DFT results

crystal & space group & case & method & result \\
\hline
barium metasilicate & No. 221 & with the lattice vectors of SrSiO$_{3}$ & DFT-HSE06 & mean distance to the nearest neighbour 1.978 Å; mean distance from the Ba site to its 12 nearest neighbours 2.583 Å \\
Pd$_{3}$Au$_{2}$Al & No. 65 & -3% biaxial strain in (001), no Poisson relaxation & DFT-r2SCAN & mean distance to the nearest neighbour 2.628 Å; shortest distance from Pd to its first shell of neighbours 2.578 Å; longest distance from Pd to its first shell of neighbours 3.198 Å \\
Au$_{3}$PTe$_{2}$S$_{2}$ & No. 7 & with the lattice vectors of Ag$_{3}$PTe$_{2}$S$_{2}$ & DFT-PBEsol & mean distance to the nearest neighbour 2.293 Å; mean distance from the Au site to its first shell of neighbours 2.772 Å \\
LaCdPS & No. 166 & shear strain of +5.4% between the [0001] and [1$\bar{1}$00] directions & DFT-r2SCAN & mean distance to the nearest neighbour 2.725 Å; shortest distance from P to its first shell of neighbours 2.692 Å; longest distance from P to its first shell of neighbours 2.749 Å \\
Hg$_{2}$CdTe$_{3}$ & No. 164 & with the lattice vectors of Hg$_{2}$ZnTe$_{3}$ & DFT-r2SCAN & mean distance to the nearest neighbour 2.974 Å; mean distance from the Cd site to its 6 nearest neighbours 2.969 Å \\
Gd$_{2}$BiO$_{2}$ & No. 139 & shear strain of +1.5% between the [100] and [001] directions & DFT-PBEsol & mean distance to the nearest neighbour 2.495 Å; shortest distance from Bi to its first shell of neighbours 3.509 Å; longest distance from Bi to its first shell of neighbours 3.914 Å \\
NiAs-type magnesium telluride & - & +1% [1$\bar{1}$00] uniaxial strain, lateral dimensions fixed & DFT-HSE06 & mean distance to the nearest neighbour 2.969 Å; shortest distance from Mg to its first shell of neighbours 2.969 Å; longest distance from Mg to its first shell of neighbours 2.983 Å \\
Mg$_{3}$Pd$_{4}$Cd$_{2}$ & No. 164 & with the lattice vectors of Mg$_{3}$Pd$_{4}$In$_{2}$ & DFT-r2SCAN & mean distance to the nearest neighbour 2.736 Å; mean distance from the Cd site to its 14 nearest neighbours 2.982 Å \\